DFT results

crystal & system & functional & remark & result \\
\hline
otherwise H-covered GaN(0001), with one In atom in the nearest like top site that isn't bonded to the site & reaction CH3* + H* → CH4(g) (recombinative desorption) at two neighbouring top atoms (Ga-CH3 and Ga-H), H on three top atoms in four, 1.05 nm² cell & transition-state theory on RPBE//r2SCAN+rVV10 & r2SCAN+rVV10 missed its lab check on barriers & log10 of the rate constant of crossing the barrier in s⁻¹ (700 °C) 0.9; log10 of the rate constant of crossing the barrier in s⁻¹ (900 °C) 3.0; log10 of the rate constant of crossing the barrier in s⁻¹ (1100 °C) 4.4 \\
clean Si(001)-(2×1) & reaction NH3(g) → NH2* + H* (dissociative adsorption; NH2 goes to the Si atom and H to the Ge atom) at neighbouring atoms of two dimers in one row (bare Si and bare Ge), 2.36 nm² surface cell & transition-state theory on r2SCAN+rVV10 & this method missed its lab check on barriers; a state with two lone dangling bonds may have a lower, spin-polarized form; the adsorbed state is at another site & log10 of the rate constant of crossing the barrier in s⁻¹ (from the adsorbed state, 400 °C) 5.3; log10 of the rate constant of crossing the barrier in s⁻¹ (from the adsorbed state, 600 °C) 6.9; log10 of the rate constant of crossing the barrier in s⁻¹ (from the adsorbed state, 800 °C) 7.9; log10 of the rate constant of crossing the barrier in s⁻¹ (from the adsorbed state, 1000 °C) 8.7 \\
hydroxylated α-cristobalite SiO$_{2}$(101) with 4.9 single silanols per nm² & reaction O-Ru(EtCp)* + H2O → O-Ru(OH)* + EtCpH (co-reactant's ligand exchange; following O-H* + Ru(EtCp)(dmpd) → O-Ru(EtCp)* + Hdmpd; the grafted Ru is bonded to one O and one OH of the surface; dmpd = 2,4-dimethylpentadienyl), 1.63 nm² surface cell & transition-state theory on ωB97M-V//r2SCAN+rVV10 with a CCSD(T) cluster correction & r2SCAN+rVV10 missed its lab check on barriers; a lower path may exist; a spin crossing wasn't calculated; the products lie above the transition state & log10 of the rate constant of crossing the barrier in s⁻¹ (from the adsorbed state, 300 °C) 0.7; log10 of the rate constant of crossing the barrier in s⁻¹ (from the adsorbed state, 400 °C) 2.4 \\
H-covered Si(110) & reaction Si3H8(g) + H* → Si2H5* + SiH4(g) (exchange with a surface group; the molecule's Si atom gives one of its own H atoms to the leaving group, and takes the surface's) at a surface Si atom, 1.25 nm² cell & transition-state theory on ωB97M-V//r2SCAN+rVV10 with a CCSD(T) cluster correction & not checked against measurements & log10 of the rate constant of crossing the barrier in s⁻¹ (from the adsorbed state, 800 °C) 3.8; log10 of the rate constant of crossing the barrier in s⁻¹ (from the adsorbed state, 1000 °C) 5.2 \\
F-covered Ti(0001) (3.4 F atoms per nm² on the terrace) & etch step *TiF3 + *F → TiF4(g) (the Ti is an adatom, and takes F from the terrace), 1.19 nm² surface cell & transition-state theory on RPBE//r2SCAN+rVV10 & not checked against measurements; a higher saddle may lie on the way; its electronic state is in doubt; r2SCAN+rVV10's magnetism here may be an artefact; the products lie above the transition state & log10 of the rate constant of crossing the barrier in s⁻¹ (25 °C) 5.6; log10 of the rate constant of crossing the barrier in s⁻¹ (250 °C) 8.8; log10 of the rate constant of crossing the barrier in s⁻¹ (600 °C) 10.6 \\
4H-polytype SiC, (000-1) surface with bilayer steps, remaining dangling bonds terminated by H & reaction SiH2(g) + CH3* → CH2(SiH3)* (insertion in a surface bond) at a surface Si atom at a step's edge, with an H-terminated Si neighbour, 2.62 nm² supercell & transition-state theory on r2SCAN+rVV10 & not checked against measurements & log10 of the rate constant of crossing the barrier in s⁻¹ (from the adsorbed state, 1100 °C) 9.3; log10 of the rate constant of crossing the barrier in s⁻¹ (from the adsorbed state, 1350 °C) 9.8 \\
fluorinated β-Ga$_{2}$O$_{3}$(010) with 11.6×10¹⁴ F/cm² & ligand transfer F* + TiCl4 → Cl* + TiFCl3, which hands Cl to a top Ga atom (originally bonded to 3 F and 2 O), 1.37 nm² surface cell & transition-state theory on HSE06-D3(BJ)//r2SCAN+rVV10 & r2SCAN+rVV10 missed its lab check on barriers; a higher saddle may lie on the way; a lower path may exist; the products lie above the transition state; the saddle may be that of another motion; the surface is metastable, as it has a lower form & log10 of the rate constant of crossing the barrier in s⁻¹ (from the adsorbed state, 150 °C) 7.7; log10 of the rate constant of crossing the barrier in s⁻¹ (from the adsorbed state, 250 °C) 8.7; log10 of the rate constant of crossing the barrier in s⁻¹ (from the adsorbed state, 350 °C) 9.3 \\
N-adatom-decorated InN(0001)-(2×2) covered with H apart from the reacting site & reaction NH2* + H* → NH3(g) (recombinative desorption) at an adatom and the nearest rest atom (N-H and In-NH2), 1.30 nm² surface cell & transition-state theory on rev-vdW-DF2//r2SCAN+rVV10 & r2SCAN+rVV10 missed its lab check on barriers; the products lie above the transition state & log10 of the rate constant of crossing the barrier in s⁻¹ (400 °C) 1.1; log10 of the rate constant of crossing the barrier in s⁻¹ (550 °C) 3.3; log10 of the rate constant of crossing the barrier in s⁻¹ (700 °C) 4.8 \\
otherwise clean Si(001)-2×1 with one P atom substituted at the nearest equivalent top-layer site that is not bonded to the site & reaction SiH2* → SiH* + H* (decomposition of an adsorbed fragment; the group's H moves to a surface Si atom that is bonded to its site) bridging neighbouring atoms of two dimers in one row (Si and Si), 2.36 nm² surface cell & transition-state theory on HSE06-D3(BJ)//r2SCAN+rVV10 & r2SCAN+rVV10 missed its lab check on barriers & log10 of the rate constant of crossing the barrier in s⁻¹ (400 °C) 5.2; log10 of the rate constant of crossing the barrier in s⁻¹ (600 °C) 7.1; log10 of the rate constant of crossing the barrier in s⁻¹ (800 °C) 8.3; log10 of the rate constant of crossing the barrier in s⁻¹ (1000 °C) 9.1 \\
Br-covered Re(0001) (1.0 Br atoms per nm² on the terrace) & etch step *Re + *Br → ReBr(g) (the Re is an adatom, and takes Br from the terrace), 1.05 nm² surface cell & transition-state theory on r2SCAN+rVV10 & not checked against measurements; the products lie above the transition state & log10 of the rate constant of crossing the barrier in s⁻¹ (25 °C) 4.0; log10 of the rate constant of crossing the barrier in s⁻¹ (250 °C) 7.7; log10 of the rate constant of crossing the barrier in s⁻¹ (600 °C) 9.7 \\
hydroxyl-terminated α-Al$_{2}$O$_{3}$(0001), 15.3 bridging OH per nm² & reaction O-AlMe2* + O3 → O-AlMe(OOOMe)* (oxidant's insertion; following O-H* + AlMe3 → O-AlMe2* + CH4; the grafted Al is bonded to one O and one OH of the surface), 1.37 nm² surface cell & transition-state theory on HSE06-D3(BJ)//r2SCAN+rVV10 & not checked against measurements; a barrierless path may exist; a lower path may exist; a spin crossing wasn't calculated; its electronic state is in doubt; one determinant describes ozone poorly; the surface has already gained unpaired spins & log10 of the rate constant of crossing the barrier in s⁻¹ (from the adsorbed state, 100 °C) 7.8; log10 of the rate constant of crossing the barrier in s⁻¹ (from the adsorbed state, 200 °C) 8.6; log10 of the rate constant of crossing the barrier in s⁻¹ (from the adsorbed state, 300 °C) 9.2; log10 of the rate constant of crossing the barrier in s⁻¹ (from the adsorbed state, 400 °C) 9.6 \\
F-covered Pt(111) (8.4 F atoms per nm² on the terrace) & etch step *PtF5 + *F → PtF6(g) (the Pt is an adatom, and takes F from the terrace), 1.07 nm² surface cell & transition-state theory on r2SCAN+rVV10 & not checked against measurements; its electronic state is in doubt; the products lie above the transition state & log10 of the rate constant of crossing the barrier in s⁻¹ (from the start of the path, 25 °C) -4.8; log10 of the rate constant of crossing the barrier in s⁻¹ (from the start of the path, 250 °C) 2.6; log10 of the rate constant of crossing the barrier in s⁻¹ (from the start of the path, 600 °C) 6.5 \\
clean Si(001)-2×1, strained by +1.5% in its plane & reaction Te (adatom) + Si (top layer) → Te (top layer) + Si (adatom) (an adatom's exchange into the top layer), 2.44 nm² cell & transition-state theory on RPBE//r2SCAN+rVV10 & not checked against measurements; a bare dimer is flat rather than buckled in some state; a lower path may exist; a structure isn't fully relaxed; on this stretched face a flat dimer may be lower & log10 of the rate constant of crossing the barrier in s⁻¹ (400 °C) -3.7; log10 of the rate constant of crossing the barrier in s⁻¹ (600 °C) 0.2; log10 of the rate constant of crossing the barrier in s⁻¹ (800 °C) 2.7; log10 of the rate constant of crossing the barrier in s⁻¹ (1000 °C) 4.3 \\
Co(0001) with 1.2 Cl per nm² on its terrace & etch step *CoCl2 + *Cl → CoCl3(g) (the Co is an adatom, and takes Cl from the terrace), 0.84 nm² cell & transition-state theory on r2SCAN+rVV10 & not checked against measurements; a higher saddle may lie on the way; the products lie above the transition state; the saddle may be that of another motion & log10 of the rate constant of crossing the barrier in s⁻¹ (25 °C) 7.9; log10 of the rate constant of crossing the barrier in s⁻¹ (250 °C) 10.1; log10 of the rate constant of crossing the barrier in s⁻¹ (600 °C) 11.2 \\
(110) facet of ZnF$_{2}$ & ligand transfer F* + AlCl(CH3)2 → Cl* + AlF(CH3)2, which hands Cl to a top Zn atom (originally bonded to 5 F), 1.65 nm² surface cell & transition-state theory on RPBE//r2SCAN+rVV10 & r2SCAN+rVV10 missed its lab check on barriers; a higher saddle may lie on the way; a lower path may exist; the products lie above the transition state & log10 of the rate constant of crossing the barrier in s⁻¹ (from the adsorbed state, 150 °C) 7.4; log10 of the rate constant of crossing the barrier in s⁻¹ (from the adsorbed state, 250 °C) 8.3; log10 of the rate constant of crossing the barrier in s⁻¹ (from the adsorbed state, 350 °C) 9.0 \\
F-covered Ir(111) (3.9 F atoms per nm² on the terrace) & etch step *IrF4 + *F → IrF5(g) (the Ir is an adatom, and takes F from the terrace), 1.02 nm² surface cell & transition-state theory on rev-vdW-DF2//r2SCAN+rVV10 & not checked against measurements; the products lie above the transition state & log10 of the rate constant of crossing the barrier in s⁻¹ (25 °C) 1.2; log10 of the rate constant of crossing the barrier in s⁻¹ (250 °C) 6.3; log10 of the rate constant of crossing the barrier in s⁻¹ (600 °C) 9.0 \\
aminated monoclinic HfO2(001), with 3.8 bridging NH2 and 3.8 bridging OH per nm² & etch step *Hf + *NH2 + HF(g) + NH3(g) → *Hf-F + NH3(g) + NH3(g) (HF turning NH2 into NH3, with NH3 as the proton's relay), 1.06 nm² cell & transition-state theory on HSE06-D3(BJ)//r2SCAN+rVV10 & not checked against measurements; a lower path may exist; the products lie above the transition state; the surface is metastable, as it has a lower form & log10 of the rate constant of crossing the barrier in s⁻¹ (from the adsorbed state, 25 °C) 10.8; log10 of the rate constant of crossing the barrier in s⁻¹ (from the adsorbed state, 250 °C) 11.5; log10 of the rate constant of crossing the barrier in s⁻¹ (from the adsorbed state, 600 °C) 11.8 \\
clean Si0.75Ge0.25(001)-2×1 & reaction AsH3(g) → AsH2* + H* (dissociative adsorption) at the two atoms of one dimer (bare Si and bare Si), 2.41 nm² cell & transition-state theory on RPBE//r2SCAN+rVV10 & r2SCAN+rVV10 missed its lab check on barriers; one random arrangement of the alloy & log10 of the rate constant of crossing the barrier in s⁻¹ (from the adsorbed state, 800 °C) 10.2; log10 of the rate constant of crossing the barrier in s⁻¹ (from the adsorbed state, 1000 °C) 10.6 \\
bare W(110) surface & reaction C5H5* + H* → CpH (ligand's removal by adsorbed hydrogen; following CpH → C5H5* + H*), 1.13 nm² surface cell & transition-state theory on RPBE//r2SCAN+rVV10 & not checked against measurements; the products lie above the transition state & log10 of the rate constant of crossing the barrier in s⁻¹ (100 °C) 1.3; log10 of the rate constant of crossing the barrier in s⁻¹ (200 °C) 3.8; log10 of the rate constant of crossing the barrier in s⁻¹ (300 °C) 5.5; log10 of the rate constant of crossing the barrier in s⁻¹ (400 °C) 6.6 \\
AlN(0001) surface with spectator H adatoms away from the reaction site & reaction NH2* + H* → NH* + H2(g) (elimination from an adsorbed fragment; the group's H leaves with the other site's H) at two neighbouring top atoms (Al-NH2 and Al-H), fractional H surface coverage 0.75, slab supercell with 1.00 nm² surface area per side & transition-state theory on r2SCAN+rVV10 & not checked against measurements; the surface rearranged as it relaxed & log10 of the rate constant of crossing the barrier in s⁻¹ (1100 °C) 8.3; log10 of the rate constant of crossing the barrier in s⁻¹ (1350 °C) 9.1; log10 of the rate constant of crossing the barrier in s⁻¹ (1600 °C) 9.6 \\
bare GaN(10-10) surface & reaction N2H4(g) → N2H3* + H* (dissociative adsorption; N2H3 goes to the Ga atom and H to the N atom) at two bonded surface atoms (bare Ga and bare N), 1.32 nm² surface cell & transition-state theory on r2SCAN+rVV10 & this method missed its lab check on barriers & log10 of the rate constant of crossing the barrier in s⁻¹ (from the adsorbed state, 700 °C) 10.3; log10 of the rate constant of crossing the barrier in s⁻¹ (from the adsorbed state, 900 °C) 10.8; log10 of the rate constant of crossing the barrier in s⁻¹ (from the adsorbed state, 1100 °C) 11.2 \\
non-crystalline InGaZnO$_{4}$ with an adsorbate-free surface & reaction MoO2Cl2 → MoO2Cl* + Cl* (dissociative adsorption), 1.16 nm² supercell & transition-state theory on RPBE//r2SCAN+rVV10 & r2SCAN+rVV10 missed its lab check on barriers; one patch of a glass that a learned potential made & log10 of the rate constant of crossing the barrier in s⁻¹ (from the adsorbed state, 100 °C) 6.7; log10 of the rate constant of crossing the barrier in s⁻¹ (from the adsorbed state, 200 °C) 8.1; log10 of the rate constant of crossing the barrier in s⁻¹ (from the adsorbed state, 300 °C) 9.0; log10 of the rate constant of crossing the barrier in s⁻¹ (from the adsorbed state, 400 °C) 9.6 \\
GaAs(110), with one OH on each top Ga and one H on each top As & etch step *Ga + *OH + HF(g) + HF(g) → *Ga-F + HF(g) + H2O(g) (HF turning OH into H2O, with a second HF as the proton's relay), 1.35 nm² cell & transition-state theory on HSE06-D3(BJ)//r2SCAN+rVV10 & not checked against measurements; the products lie above the transition state; the surface is metastable, as it has a lower form & log10 of the rate constant of crossing the barrier in s⁻¹ (from the adsorbed state, 25 °C) 8.8; log10 of the rate constant of crossing the barrier in s⁻¹ (from the adsorbed state, 250 °C) 10.0; log10 of the rate constant of crossing the barrier in s⁻¹ (from the adsorbed state, 600 °C) 10.6 \\